## MnCdTe2 (space group R3m, #160)
LDA results
remark: not the ground state
magnetic moment: 1.25 μB/atom

## hexagonal FeSe (space group P63/mmc)
r²SCAN results
magnetic moment: 1.52 μB/atom

## Au3CdNiSe4 (space group P-43m)
GGA-PBE results
magnetic moment: 0.09 μB/atom

## TiTaO4 (space group I-4m2, #119)
LAK results
magnetic moment: 0.14 μB/atom

## CoAgCu2 (space group P4/mmm, #123), pressurized to 7.5 GPa
GGA-PBE results
magnetic moment: 0.40 μB/atom

## Fe2OF3 (space group Cmcm, #63)
SCAN results
remark: not the ground state
magnetic moment: 1.50 μB/atom

## Cr3Se4, sheet, +2% uniaxial strain along the shortest lattice vector
PW91 results
magnetic moment: 1.43 μB/atom

## CoO2, sheet, uniaxial strain of +0.8% in the sheet plane, transverse to the shortest primitive vector
WC results
magnetic moment: 0.33 μB/atom

## VSn3S6Se2 (space group P2/m, #10), ε_biax = +0.8% in the (001) plane
LDA results
magnetic moment: 0.06 μB/atom

## Co2ZnSn (space group P4/mmm), spins ferromagnetic
LDA results
magnetic moment: 0.00 μB/atom

## Mn3FePd3Ni (space group Imm2, #44), under uniaxial strain of +3% in the [100] direction
r²SCAN results
remark: not the ground state
magnetic moment: 2.16 μB/atom

## CoPt2Cu2 (space group R3m, #160), uniaxial ε_[11-20] = +3%, ε⊥ = 0
GGA-PBEsol results
magnetic moment: 0.40 μB/atom

## ZrMn6Sn6 (space group P6/mmm, #191)
r²SCAN results
magnetic moment: 1.08 μB/atom

## Mn5Co4Pd (space group P4/mmm, #123)
GGA-PBE results
magnetic moment: 2.09 μB/atom

## MnTi2S2Se2 (space group C2/m, #12)
GGA-PBEsol results
magnetic moment: 0.48 μB/atom

## V2GeO2, sheet
RPBE results
magnetic moment: 0.68 μB/atom

## Cr4AlSnC2 (space group P-6m2, #187), ε_biax = -2.4% in the (0001) plane
GGA-PBEsol results
magnetic moment: 0.08 μB/atom

## BaCuF4 (space group Cmc21, #36), ε_biax = +1.5% in the (001) plane
GGA-PBE results
magnetic moment: 0.17 μB/atom

## MgMnTe2 (space group P-4m2, #115)
r2SCANh results
magnetic moment: 0.00 μB/atom

## NaVOH3 (space group P-1, #2), at the lattice parameters of NaNbOH3
WC results
magnetic moment: 0.17 μB/atom

## H2FeO2, sheet, strained +1% along both in-plane axes
r²SCAN results
magnetic moment: 0.80 μB/atom

## Mn3CdZn2 (space group Cmmm, #65)
r²SCAN results
magnetic moment: 1.93 μB/atom

## CoNiCu (space group I4mm, #107)
GGA-PBEsol results
magnetic moment: 0.72 μB/atom

## Na2MnFeF6 (space group C2/m)
r²SCAN results
remark: not the ground state
magnetic moment: 0.90 μB/atom